Calculations on a Y atom (bonded to 15 C, and to O of the surface) of intact adsorbed YCp3 on α-cristobalite SiO2(101) with 4.9 single silanols per nm² (coverage 0.61 per nm²) with r2SCAN+rVV10 yield a shortest bond length Y-C of 2.67 Å, a longest bond length Y-C of 2.78 Å, a bond length Y-O (to the surface) of 2.48 Å and a height above the adsorbate-free surface's top heavy atom of 2.4 Å.
With DFT (PBEsol), we obtain for a lanthanum–vacancy defect pair (La_In–V_In) in bixbyite In2O3 (in the lowest form on its migration path) (remark: a rival form or path lies close; not checked against measurements) a relaxation volume (charge -3, Fermi level at the valence band top) of 18.5 Å³ and a relaxation volume (charge -3, Fermi level at the conduction band bottom) of 2.6 Å³.
Calculations on monoclinic (P21/c) Hf0.5Zr0.5O2 with In on 3.12% of the cation sites and Ta on 3.12% of the cation sites (stress-free, one quasi-random Hf15Zr15InTaO64 cell) with DFT-LDA yield a mean static permittivity (at fixed strain) of 18.7, a lowest principal static permittivity (at fixed strain) of 15.2, a middle principal static permittivity (at fixed strain) of 19.4 and a highest principal static permittivity (at fixed strain) of 21.4.
With HSE06 hybrid DFT, we obtain for carbon replacing gallium in GaSb (charge +1) an on-site force constant of C (in any direction) of 9.9 eV/Å².
With r2SCAN with semicore states, we obtain for the 90 O atoms in amorphous In-Zn mixed oxide with a molar In-to-Zn ratio of 1:1 (defect-free, quenched sample 1) (remark: such values missed their lab check; a learned potential made the glass) a mean size of the quadrupole coupling C_Q of ¹⁷O (over all) of 2.56 MHz, a mean size of the quadrupole coupling C_Q of ¹⁷O (over the 18 bonded to 3 metals) of 4.28 MHz and a mean size of the quadrupole coupling C_Q of ¹⁷O (over the 71 bonded to 4 metals) of 2.14 MHz.
With r2SCAN+rVV10, we obtain for a single Mo adatom on W(110) with 0.25 ML Ir substituted into the top layer (remark: not checked against measurements; the added element's arrangement is assumed) a hopping diffusion barrier in the easiest direction of 1.275 eV.
Calculations on bismuth replacing titanium in anatase TiO2 (charge +1, atom: O with 2 Ti at 1.93 to 2.01 Å and 1 Bi at 2.05 Å, 2.0 Å from the defect) with HSE06 ΔSCF on r2SCAN geometries (remark: such values missed their lab check) yield a core-level O 1s binding-energy shift (relative to the perfect crystal) of 0.39 eV.
With RPBE//rev-vdW-DF2, we obtain for the reaction W((CH3)3CN)2(N(CH3)2)2(g) + 2 SiHCl3(g) + 3 H2(g) → WSi2(s) + 2 CH3C(CH2)CH3(g) + 2 CH3NCH2(g) + 6 HCl(g) + 2 NH3(g) (remark: this method missed its lab check, putting depositions too far uphill) an electronic reaction energy of 4.74 eV, a reaction free energy with each gas at 1 bar (200 °C) of 0.11 eV, a reaction free energy with each gas at 1 bar (300 °C) of -0.81 eV and a reaction free energy with each gas at 1 bar (400 °C) of -1.73 eV.
Calculations on the gas-phase dissociative electron attachment e⁻ + SbCl2Br → SbCl2 + Br⁻ with r2SCAN-D4//ωB97X-D3(BJ) (remark: not checked against measurements) yield a thermochemical threshold energy at 0 K of -0.47 eV.
Calculations on a Ga atom (bonded to 4 O at 1.77 to 1.89 Å) in a-InGaZnO4 (low density, 5.53 g/cc) (defect-free, quenched sample 3) with r2SCAN meta-GGA (remark: such values missed their lab check; a learned potential made the glass) yield a quadrupole coupling C_Q of ⁷¹Ga of -22.4 MHz and a field-gradient asymmetry η of 0.64.
With transition-state theory on rev-vdW-DF2//r2SCAN+rVV10, we obtain for the reaction O-[C6H15Si]* + MoO2Cl2 → O-MoOCl2(O[C6H15Si])* at a full inhibitor layer of butyl(dimethylamino)dimethylsilane (bound by SiMe2(nBu)(NMe2) + H* → SiC6H15* + C2H7N; 2.7 per nm²), less one molecule per cell, on a-Al2O3 slab with 7.2 surface OH per nm² (1.11 nm² cell, gas at 10 Pa) (remark: not checked against measurements; an unconfirmed saddle; one patch of a glass that a learned potential made; the reference layer relaxed to a lower form; the slab has a lower form; with estimated vibrations) a log10 of the rate constant of the reaction from the adsorbed state in s⁻¹ (400 °C) of 4.4.
With ωB97M-V//ωB97X-D3(BJ), we obtain for an intermediate of the gas-phase ligand exchange HfCl4 + Al(N(CH3)2)3 → Hf(N(CH3)2)Cl3 + Al(N(CH3)2)2Cl (singlet, with both the old and the new bonds) (remark: not checked against measurements) an enthalpy at 298 K relative to the separated reactants of -201.5 kJ/mol.
With r2SCAN+rVV10, we obtain for Al0.75Sc0.25N (wurtzite), O content 6.25% of anion sites, compensating cation vacancies 2.08% of cation sites ((0001) film at -2% biaxial strain, one quasi-random Al35Sc12N45O3 cell, single domain) (remark: not checked against measurements) an elastic constant C11 of 338 GPa, an elastic constant C12 of 164 GPa, an elastic constant C13 of 126 GPa, an elastic constant C33 of 300 GPa and an elastic constant C44 of 88 GPa.
Calculations on the gas-phase electron–AlCl3 collision process yielding the AlCl2⁺ fragment ion, a neutral Cl atom and 2 free electrons with B2GP-PLYP-D3(BJ)//ωB97X-D3(BJ) (remark: not checked against measurements) yield a thermochemical threshold energy at 0 K of 12.69 eV.
With ωB97X-D3(BJ), we obtain for gaseous C3F3⁺ (singlet, cation of: trifluoropropargyl radical) a least positive Hirshfeld charge on one F atom of 0.10 e, a most positive Hirshfeld charge on one F atom of 0.14 e, a least positive Hirshfeld charge on one C atom of -0.05 e and a most positive Hirshfeld charge on one C atom of 0.40 e.
With transition-state theory on rev-vdW-DF2//r2SCAN+rVV10, we obtain for bis(ethylcyclopentadienyl)ruthenium adsorbed on a full inhibitor layer of chlorotrimethylsilane (bound by SiMe3Cl → SiC3H9* + Cl*; 2.2 per nm²), less one molecule per cell, on clean TiN(100) (1.78 nm² cell) (remark: not checked against measurements; with estimated vibrations) a Arrhenius activation energy of molecular desorption (250 °C) of 1.24 eV, a log10 of the rate constant of molecular desorption in s⁻¹ (150 °C) of 3.4, a log10 of the rate constant of molecular desorption in s⁻¹ (250 °C) of 6.3 and a log10 of the rate constant of molecular desorption in s⁻¹ (350 °C) of 8.2.
Calculations on Pca2₁ ZrO2 with 6.25% Al on cation sites, compensated by vacancies on 1.56% of O sites (stress-free, one quasi-random Zr30Al2O63 cell, single domain, axis 1 the long one and 3 along the polarization as counted from fluorite) with r2SCAN meta-GGA (remark: not checked against measurements; functionals disagree widely) yield a piezoelectric constant d33 of -1.0 pm/V and a piezoelectric constant d33,f of a clamped film (along c) of -2.97 pm/V.
With B2GP-PLYP-D3(BJ)//ωB97X-D3(BJ), we obtain for gaseous ZrCl4(NH3) (name: amminetetrachlorozirconium) (remark: not checked against measurements) a vertical ionization energy of 11.08 eV, an adiabatic ionization energy of 10.00 eV, a vertical electron affinity of 0.64 eV, an adiabatic electron affinity of 1.16 eV and an anion vertical detachment energy of 1.63 eV.
With scalar-relativistic LDA, we obtain for a pair of neutral Co and Cd atoms in vacuum (lowest electronic state found, relative to the separate atoms) (remark: not checked against measurements) an interaction energy (2.2 Å apart) of -0.658 eV and an interaction energy (2.4 Å apart) of -0.957 eV.
Calculations on the reaction (O)2Zr(NEtMe)2* + H2O → (O)2Zr(NEtMe)(OH)* + HNEtMe (co-reactant's ligand exchange; following O-H* + Zr(NEtMe)4 → O-Zr(NEtMe)3* + HNEtMe and then O-H* + O-Zr(NEtMe)3* → (O)2Zr(NEtMe)2* + HNEtMe; the grafted Zr is bonded to four O of the surface) on monoclinic ZrO2(-111) ALD starting surface with 4.5 bridging hydroxyls (OH) per nm² (1.33 nm² cell) with RPBE//r2SCAN+rVV10 (remark: r2SCAN+rVV10 missed its lab check on barriers; the reference surface relaxed to a lower form) yield an activation barrier (from an intermediate) of 0.14 eV, a transition-state energy (relative to the separated reactants) of -0.27 eV, a reverse barrier (from an intermediate) of 0.30 eV and an overall barrier (largest rise from any state to a later one, desorption included) of 1.09 eV.
Calculations on the elementary step CH3C(O)O* + * → CH2C(O)O* + H* on Cu(111) with harmonic transition-state theory on RPBE//rev-vdW-DF2 yield a log10 of the forward rate constant in s⁻¹ (200 °C) of -10.3, a log10 of the forward rate constant in s⁻¹ (300 °C) of -6.4, a log10 of the forward rate constant in s⁻¹ (400 °C) of -3.7 and a log10 of the backward rate constant in s⁻¹ (300 °C, per site at unit coverages) of 8.3.
With PBEsol ΔSCF on r2SCAN+rVV10 geometries, we obtain for an F atom (in CF; bonded to C) of reacted CF2 (split into CF (on Al and N) and F (on Al)) on clean AlN(10-10) (coverage 1.08 per nm²) (remark: its lab check passed, but had no case like this; other products may be lower) a core-level F 1s binding energy (from the vacuum level of the adsorbate-free surface, calibrated to one measured line) of 691.02 eV.
With r2SCAN meta-GGA, we obtain for indium-doped germanium (Fd-3m) with a substitutional dopant concentration of 8.1×10²⁰ cm⁻³ (1.85 at.%) (periodic array of neutral dopants, at the undoped r2SCAN lattice, no spin-orbit coupling, conduction band edge taken at L) (remark: not checked against measurements) a shift of the valence band edge on doping (aligned at the host's cores) of 0.174 eV, a spectral weight kept by the valence band edge of 89 %, a share of the valence band edge on In of 5.4 %, a shift of the conduction band edge on doping (aligned at the host's cores) of 0.070 eV, a spectral weight kept by the conduction band edge of 96 % and a share of the conduction band edge on In of 0.9 %.
With r2SCAN+rVV10, we obtain for the etch step (*N)SiF3 + HF(g) + NH3(g) → *NH + NH3(g) + SiF4(g) (HF breaking the last Si-N back bond, with NH3 as the proton's relay; once the site has reacted with 2 HF) on β-Si3N4(0001) slab capped with 6.0 OH/nm² and 6.0 NH/nm² (1.50 nm² cell) (remark: this method missed its lab check on barriers; the surface is metastable, as it has a lower form) a transition-state energy (relative to the separated reactants) of -0.47 eV, a reverse barrier (from an intermediate) of 1.59 eV and an overall barrier (largest rise from any state to a later one, desorption included) of 1.45 eV.